First-principles data

Crystal	Space group	Theory	Heat of formation [eV per atom]
monoclinic Ti3ScCl8	P2, No. 3	r2SCAN+U+rVV10	-1.9